Simulation summary

Crystal; Symmetry; System; Functional; Remark; Result
As₂W; C2/m; W-site Sc (ScW), 1 in 12; PBEsol; -; mean density of states in a window of roughly ±0.4 eV centred on EF 0.393 states/eV per atom
MoCrAs2P2; Cm; -; HSE06; -; "mean density of states in a window of roughly ±0.4 eV centred on EF 0.149 states/eV per atom; E_mix (ref. MoCrAs₄ and MoCrP₄, both Cm) 17.12 meV per atom"
Co2Pt3Ni4; C2/m; Ag substituting for Pt (next to 3 Co, 7 Ni and 2 Pt), 1 in 12; r²SCAN; -; "mean density of states in a window of roughly ±0.4 eV centred on EF 0.876 states/eV per atom; spin polarization P close to the Fermi level -67.85 %; net spin magnetic moment per cell 32.48 μ_B; maximum atom-resolved spin moment 2.127 μ_B"
Co₃Fe; R3̄m; -; PBEsol; -; "mean density of states in a window of roughly ±0.4 eV centred on EF 1.240 states/eV per atom; spin polarization P close to the Fermi level -36.35 %; maximum atom-resolved spin moment 2.216 μ_B"
Mg2Au4Sn; C2/m; Ag substituting for Au (next to 8 Au and 6 Mg), 1 in 24; r²SCAN; doubtful; mean density of states in a window of roughly ±0.4 eV centred on EF 0.286 states/eV per atom
Fe₅Ge; P3̄m1; -; r²SCAN; -; "mean density of states in a window of roughly ±0.4 eV centred on EF 0.541 states/eV per atom; spin polarization P close to the Fermi level -36.71 %; maximum atom-resolved spin moment 2.808 μ_B"
Cu₂GaTe₄Zn; I4̄2m; neutral antisite Cu on the Zn sublattice (CuZn), 32-atom cell; r²SCAN; -; mean density of states in a window of roughly ±0.4 eV centred on EF 0.465 states/eV per atom
h-N₃W₂; -; N-site C (CN) (3-fold site), 1 in 24; SG4; -; mean density of states in a window of roughly ±0.4 eV centred on EF 0.397 states/eV per atom
B₄IrPt; Pmm2; -; PBEsol; -; "mean density of states in a window of roughly ±0.4 eV centred on EF 0.330 states/eV per atom; E_mix (ref. IrB₂ and PtB₂, both Pmmn) 18.24 meV per atom"
PdAu; C2/m; Zn substituting for Au, 1 in 18; LDA; -; mean density of states in a window of roughly ±0.4 eV centred on EF 0.895 states/eV per atom
AlPd₂Y; P6₃/mmc; -; SOGGA; -; mean density of states in a window of roughly ±0.4 eV centred on EF 0.542 states/eV per atom
TiV3C2P2; P3m1; neutral V vacancy (site 2 of 3), 32-atom cell; PBEsol; -; mean density of states in a window of roughly ±0.4 eV centred on EF 0.415 states/eV per atom
AsB₃NP; Cm; neutral antisite B on the As sublattice (BAs), 24-atom cell; optB86b-vdW; -; mean density of states in a window of roughly ±0.4 eV centred on EF 0.099 states/eV per atom
Se₂Te₃Y₆; C2/m; neutral Se vacancy defect (VSe), 33-atom cell; HSE06; -; mean density of states in a window of roughly ±0.4 eV centred on EF 0.527 states/eV per atom
Y6AsSe5; C2/m; neutral As-on-Se antisite (site 2 of 3), 36-atom cell; HSEsol; -; mean density of states in a window of roughly ±0.4 eV centred on EF 0.376 states/eV per atom
inverse Heusler Mn2CoGe; F-43m; -; TM; doubtful; "mean density of states in a window of roughly ±0.4 eV centred on EF 0.646 states/eV per atom; spin polarization P close to the Fermi level 83.94 %; maximum atom-resolved spin moment 2.754 μ_B"
SiWZr; Pnma; -; PBEsol; -; mean density of states in a window of roughly ±0.4 eV centred on EF 0.413 states/eV per atom
AlB2-type B₂Ti; -; Ti-site Nb (NbTi), 4.17% Nb; HSE06; -; mean density of states in a window of roughly ±0.4 eV centred on EF 0.131 states/eV per atom
ScHfRuCo; F-43m; Rh substituting for Co, 1 in 8; r2SCAN+rVV10; doubtful: the cells may be in different spin or electronic states, so their differences needn't come from the stated change; "mean density of states in a window of roughly ±0.4 eV centred on EF 0.356 states/eV per atom; net spin magnetic moment per cell 3.073 μ_B"
As₂CuSe; P3m1; -; r2SCAN+D3(BJ); -; mean density of states in a window of roughly ±0.4 eV centred on EF 0.432 states/eV per atom
CN₄TiW₄; Amm2; neutral C vacancy defect (VC), 50-atom cell; r²SCAN; -; mean density of states in a window of roughly ±0.4 eV centred on EF 0.382 states/eV per atom
La2Ir2Ni; C2/m; -; HSE06; -; mean density of states in a window of roughly ±0.4 eV centred on EF 0.403 states/eV per atom
ZnNi2Se4; I41/amd; -; HSE12; -; mean density of states in a window of roughly ±0.4 eV centred on EF 0.444 states/eV per atom
Hf₂Sc₂Zr; R3̄m; neutral Hf self-interstitial (Hfᵢ), 35-atom cell; HSE06; doubtful: a label or description may not fit the structure that was computed; mean density of states in a window of roughly ±0.4 eV centred on EF 1.000 states/eV per atom
Ag₃Mg₃Pd₂; P6̄2m; -; HSE06; -; mean density of states in a window of roughly ±0.4 eV centred on EF 0.282 states/eV per atom
SiZr₂; I4/mcm; Zr-site Ir (IrZr), 1 in 16; HISS; -; mean density of states in a window of roughly ±0.4 eV centred on EF 0.410 states/eV per atom
Ga₃LaZn; P1̄; neutral Ga vacancy defect (VGa) (5-fold site), 30-atom cell; OFR2; -; mean density of states in a window of roughly ±0.4 eV centred on EF 0.364 states/eV per atom
AlCoNbRu; P4mm; neutral Al vacancy defect (VAl) (site 2 of 3), 48-atom cell; r²SCAN; not the ground state; "mean density of states in a window of roughly ±0.4 eV centred on EF 0.522 states/eV per atom; spin polarization P close to the Fermi level 26.25 %; maximum atom-resolved spin moment 1.716 μ_B"
Ca₂Pd₂Sr; P4/mbm; neutral Ca vacancy defect (VCa), 30-atom cell; r2SCAN+D3(BJ); -; mean density of states in a window of roughly ±0.4 eV centred on EF 0.437 states/eV per atom
α-NbPd₃; -; Nb-site vanadium, 1 in 9; PBEsol; -; "mean density of states in a window of roughly ±0.4 eV centred on EF 0.536 states/eV per atom; spin polarization P close to the Fermi level 8.67 %; net spin magnetic moment per cell 1.076 μ_B; maximum atom-resolved spin moment 1.124 μ_B"
HfSi₂; C2/c; Si-site Pb (PbSi) (next to 6 Hf and 2 Si), 1 in 20; HSE12s; -; mean density of states in a window of roughly ±0.4 eV centred on EF 0.235 states/eV per atom
ordered TaWS₃.₅Se₀.₅; Cm; -; HSE12s; -; mean density of states in a window of roughly ±0.4 eV centred on EF 0.196 states/eV per atom